Simulation summary

With r²SCAN+rVV10, we obtain for Cs6SBr4 (space group R-3c) an occupation n_5p per Cs atom of 6.0, a VBM-referenced center of mass of the occupied Cs 5p partial DOS of -8.62 eV, an occupation n_3p per S atom of 5.5, a VBM-referenced center of mass of the occupied S 3p partial DOS of -0.08 eV, an occupation n_4p per Br atom of 5.8 and a VBM-referenced center of mass of the occupied Br 4p partial DOS of -2.71 eV.

With DFT-r2SCAN, we obtain for Sc₃IrAl₃Si₂ (space group P6̄2m, no. 189) an occupation n_3d per Sc atom of 1.9, an occupied Sc 3d band centre relative to E_F of -2.49 eV, an occupation n_5d per Ir atom of 8.2, an occupied Ir 5d band centre relative to E_F of -3.47 eV, an occupation n_3p per Al atom of 2.3 and an occupied Al 3p band centre relative to E_F of -4.17 eV.

With DFT-r2SCAN, we obtain for NbNi₄Al₃ (space group R3̄m, no. 166) an occupation n_4d per Nb atom of 4.4, an occupied Nb 4d band centre relative to E_F of -3.16 eV, an occupation n_3d per Ni atom of 8.9, an occupied Ni 3d band centre relative to E_F of -2.41 eV, an occupation n_3p per Al atom of 2.4 and an occupied Al 3p band centre relative to E_F of -4.18 eV.

Calculations on KCuMnTe₃ (space group P2₁/m, no. 11) with r²SCAN+rVV10 yield an occupation n_5s per Te atom of 1.9, an occupied Te 5s band centre relative to E_F of -11.28 eV, an occupation n_5p per Te atom of 4.7 and an occupied Te 5p band centre relative to E_F of -2.80 eV.

With r²SCAN+rVV10, we obtain for K₂HgS₂ (space group Pbcm, no. 57) an occupation n_3p per K atom of 6.0, a VBM-referenced center of mass of the occupied K 3p partial DOS of -13.02 eV, an occupation n_5d per Hg atom of 9.9, a VBM-referenced center of mass of the occupied Hg 5d partial DOS of -6.40 eV, an occupation n_3p per S atom of 5.2 and a VBM-referenced center of mass of the occupied S 3p partial DOS of -1.15 eV.

Calculations on Sc₃PbC (space group Pm3̄m, no. 221) with DFT-r2SCAN yield an occupation n_3d per Sc atom of 1.8, an occupied Sc 3d band centre relative to E_F of -2.45 eV, an occupation n_6s per Pb atom of 1.5, an occupied Pb 6s band centre relative to E_F of -9.56 eV, an occupation n_6p per Pb atom of 3.4 and an occupied Pb 6p band centre relative to E_F of -2.84 eV.

With r²SCAN+rVV10, we obtain for C₁₄H₁₄CuIN₂O₂ (space group Pc, no. 7) an occupation n_2p per N atom of 3.2, a VBM-referenced center of mass of the occupied N 2p partial DOS of -5.69 eV, an occupation n_1s per H atom of 0.6, a VBM-referenced center of mass of the occupied H 1s partial DOS of -6.69 eV, an occupation n_3d per Cu atom of 9.7 and a VBM-referenced center of mass of the occupied Cu 3d partial DOS of -1.11 eV.

Calculations on Ta₁₂O₂₉(AsO₄) (space group C2, no. 5) with DFT-r2SCAN yield an occupation n_5d per Ta atom of 2.3, an occupied Ta 5d band centre relative to E_F of -3.80 eV, an occupation n_4s per As atom of 0.5, an occupied As 4s band centre relative to E_F of -8.76 eV, an occupation n_4p per As atom of 1.1 and an occupied As 4p band centre relative to E_F of -5.00 eV.

With DFT-r2SCAN, we obtain for Y₃Pd₂In₂ (space group Cmmm, no. 65) an occupation n_4d per Y atom of 2.0, an occupied Y 4d band centre relative to E_F of -2.21 eV, an occupation n_4d per Pd atom of 9.3, an occupied Pd 4d band centre relative to E_F of -3.42 eV, an occupation n_5s per In atom of 1.2 and an occupied In 5s band centre relative to E_F of -5.73 eV.

With DFT-r2SCAN, we obtain for Cu₂CoSnSe₄ (space group I4̄, no. 82) an occupation n_5p per Sn atom of 2.0, an occupation n_4p per Se atom of 4.7 and a VBM-referenced center of mass of the occupied Se 4p partial DOS of -3.76 eV.

With r²SCAN+rVV10, we obtain for ZnC₂S₂O₆F₆ (space group R3̄, no. 148) an occupation n_3d per Zn atom of 10, a VBM-referenced center of mass of the occupied Zn 3d partial DOS of -3.55 eV, an occupation n_2p per C atom of 1.4, a VBM-referenced center of mass of the occupied C 2p partial DOS of -7.57 eV, an occupation n_3p per S atom of 1.4 and a VBM-referenced center of mass of the occupied S 3p partial DOS of -5.91 eV.

Calculations on YHf₂N₃ (space group Immm, no. 71) with DFT-r2SCAN yield an occupation n_4d per Y atom of 1.7, an occupied Y 4d band centre relative to E_F of -4.36 eV, an occupation n_5d per Hf atom of 2.3, an occupied Hf 5d band centre relative to E_F of -4.55 eV, an occupation n_2p per N atom of 4.1 and an occupied N 2p band centre relative to E_F of -5.18 eV.

With DFT-r2SCAN, we obtain for MgH2 (space group Pnma) an occupation n_1s per H atom of 1.7 and a VBM-referenced center of mass of the occupied H 1s partial DOS of -3.80 eV.

Calculations on Rb₂MnU₃O₁₂ (space group R3̄m, no. 166) with r²SCAN+U yield an occupation n_5f per U atom of 2.4, a VBM-referenced center of mass of the occupied U 5f partial DOS of -1.98 eV, an occupation n_2p per O atom of 4.6 and a VBM-referenced center of mass of the occupied O 2p partial DOS of -2.17 eV.

Calculations on HfTiZnAl (space group P4mm, no. 99) with DFT-r2SCAN yield an occupation n_5d per Hf atom of 3.4, an occupied Hf 5d band centre relative to E_F of -1.97 eV, an occupation n_3d per Ti atom of 3.0, an occupied Ti 3d band centre relative to E_F of -1.59 eV, an occupation n_3d per Zn atom of 9.9 and an occupied Zn 3d band centre relative to E_F of -7.31 eV.

With r²SCAN+U, we obtain for FeRhF₆ (space group P3̄1c, no. 163) an occupation n_3d per Fe atom of 5.5, a VBM-referenced center of mass of the occupied Fe 3d partial DOS of -6.83 eV, an occupation n_4d per Rh atom of 7.0, a VBM-referenced center of mass of the occupied Rh 4d partial DOS of -1.84 eV, an occupation n_2p per F atom of 5.6 and a VBM-referenced center of mass of the occupied F 2p partial DOS of -4.35 eV.

With DFT-r2SCAN, we obtain for Ta₂NbRu (space group P4/mmm, no. 123) an occupation n_5d per Ta atom of 3.8, an occupied Ta 5d band centre relative to E_F of -2.43 eV, an occupation n_4d per Nb atom of 4.4, an occupied Nb 4d band centre relative to E_F of -2.04 eV, an occupation n_4d per Ru atom of 7.2 and an occupied Ru 4d band centre relative to E_F of -3.03 eV.

Calculations on TiCo2Cu (space group Fm-3m) with DFT-r2SCAN yield an occupation n_3d per Ti atom of 3.0, an occupied Ti 3d band centre relative to E_F of -1.86 eV, an occupation n_3d per Co atom of 7.8, an occupied Co 3d band centre relative to E_F of -1.89 eV, an occupation n_3d per Cu atom of 9.7 and an occupied Cu 3d band centre relative to E_F of -2.99 eV.

With DFT-r2SCAN, we obtain for WFe₄Ge (space group Imma, no. 74) an occupation n_5d per W atom of 5.2, an occupied W 5d band centre relative to E_F of -3.11 eV, an occupation n_3d per Fe atom of 6.8, an occupied Fe 3d band centre relative to E_F of -2.78 eV, an occupation n_4s per Ge atom of 1.4 and an occupied Ge 4s band centre relative to E_F of -9.95 eV.

With DFT-r2SCAN, we obtain for Ag6AuIn (space group P-6m2) an occupation n_4d per Ag atom of 9.8, an occupied Ag 4d band centre relative to E_F of -4.87 eV, an occupation n_5d per Au atom of 9.8, an occupied Au 5d band centre relative to E_F of -4.23 eV, an occupation n_5s per In atom of 1.4 and an occupied In 5s band centre relative to E_F of -5.97 eV.

Calculations on NH₄BePO₄ (space group Pna2₁, no. 33) with DFT-r2SCAN yield an occupation n_2p per N atom of 4.2, a VBM-referenced center of mass of the occupied N 2p partial DOS of -7.10 eV, an occupation n_1s per H atom of 0.5, a VBM-referenced center of mass of the occupied H 1s partial DOS of -7.19 eV, an occupation n_3p per P atom of 1.1 and a VBM-referenced center of mass of the occupied P 3p partial DOS of -5.15 eV.

With r²SCAN+rVV10, we obtain for Ta₃Te₂Se₄ (space group P6̄m2, no. 187) an occupation n_4p per Se atom of 4.4 and an occupied Se 4p band centre relative to E_F of -3.21 eV.

Calculations on Na₄Ba₃As₄ (space group Immm, no. 71) with r²SCAN+rVV10 yield an occupation n_5p per Ba atom of 6.0, a VBM-referenced center of mass of the occupied Ba 5p partial DOS of -13.66 eV, an occupation n_4s per As atom of 1.8, a VBM-referenced center of mass of the occupied As 4s partial DOS of -9.47 eV, an occupation n_4p per As atom of 4.7 and a VBM-referenced center of mass of the occupied As 4p partial DOS of -1.46 eV.

With r²SCAN+rVV10, we obtain for BaMnSnS₄ (space group Fdd2, no. 43) an occupation n_5p per Ba atom of 6.0, a VBM-referenced center of mass of the occupied Ba 5p partial DOS of -12.08 eV, an occupation n_3d per Mn atom of 5.3, a VBM-referenced center of mass of the occupied Mn 3d partial DOS of -2.24 eV, an occupation n_5s per Sn atom of 1.2 and a VBM-referenced center of mass of the occupied Sn 5s partial DOS of -8.44 eV.